Simulation summary

With PBE0-D4//rev-vdW-DF2, we obtain for the sublimation 1/2 Ga2(C2H6NO)2(Me)4(s) → GaC4H12NO(g) (C2H6NO has SMILES CN(C)[O-]) (molecular crystal, space group P21/c, 2 formula units per primitive cell) (remark: the same calculation in rev-vdW-DF2 missed its lab check on differences between like compounds) a static sublimation energy (no vibrations) of 132.8 kJ/mol and a sublimation enthalpy at 298 K of 124.7 kJ/mol. Calculations on Y–O bond cleavage in Y(OH)2(H2O)-OY(OH)2(H2O) (a cluster model of Y2O3) by OH⁻ in aqueous solution (3 further explicit waters, etchant at 1 mol/L, hydrolysis) with ωB97M-V/C-PCM//B3LYP-D4 (remark: this method missed its lab check; the change with temperature is unreliable; the metal has fewer neighbors than in many solids, so may react far more easily than its film; the metal may hold too few waters; ωB97M-V's barriers on metals are below measured ones; forms with a further bridge, which can be much lower, were left out) yield a log10 of the Eyring rate per bond in s⁻¹ (80 °C, 1 mol/L of etchant) of 5.4. With ωB97X-D3(BJ), we obtain for gaseous SnHMe⁻ (doublet, anion of: hydrido(methyl)tin) a zero-point energy of 1.074 eV, a lowest harmonic wavenumber of 152 cm-1 and a highest harmonic wavenumber of 3104 cm-1. With B3LYP-D4/C-PCM with no outer waters, we obtain for the [Pt(C6H5N3)(H2O)3]2+ cation in aqueous media (square planar, singlet, ligand bound by 1 ring N, protonated at ring N; ligand, in any protonation state: benzotriazole) a bond length from Pt to the ligand's ring N of 1.983 Å, a shortest bond length from Pt to water of 2.041 Å and a longest bond length from Pt to water of 2.076 Å. Calculations on BH2F adsorbed on the Mo (111) facet with r²SCAN+rVV10//rev-vdW-DF2 (remark: the same calculation in rev-vdW-DF2 missed its lab check on binding energies) yield a harmonic free energy of adsorption at 10 Pa (200 °C) of -1.03 eV, a harmonic free energy of adsorption at 10 Pa (300 °C) of -0.77 eV and a harmonic free energy of adsorption at 10 Pa (400 °C) of -0.52 eV. With r²SCAN+rVV10, we obtain for an Ag adatom on monolayer 1H-MoS2 (free-standing, one S vacancy in the upper face) under 4% biaxial tension (remark: this method missed its lab check) a binding energy (at its deepest site, against the free atom, positive if bound) of 3.06 eV, an energy relative to the free atom (at the transition state for passing through) of 0.80 eV, an energy relative to bulk Ag (at its deepest site) of 0.10 eV, an energy relative to bulk Ag (at the transition state for passing through) of 3.96 eV, an energy relative to an adatom on the pristine sheet (at its deepest site) of -1.94 eV and an energy relative to an adatom on the pristine sheet (at the transition state for passing through) of 1.92 eV. Calculations on silver at a Σ7 (321)[-111] symmetrical tilt grain boundary in face-centered cubic copper (substituting for Cu, 1.05 solute atoms per nm²) with DFT-r2SCAN yield a shortest Ag-Cu distance of 2.58 Å, a Bader charge of the Ag solute of -0.07 e and an expansion normal to the boundary, relative to the clean one of 0.05 Å. Calculations on the reaction Ru(EtCp)* + H2 → RuH(EtCp)* + H* (with that H on an atom that held the fragment) on amorphous Al2O3 with 7.2 OH per nm², carrying the product of O-H* + Ru(EtCp)2 → O-Ru(EtCp)* + EtCpH (1.11 nm² cell, gas at 10 Pa) with transition-state theory on optB88-vdW//r²SCAN+rVV10 (remark: not checked against measurements; one patch of a glass that a learned potential made; the slab has a lower form) yield a log10 of the reverse rate constant in s⁻¹ (250 °C) of 10.0.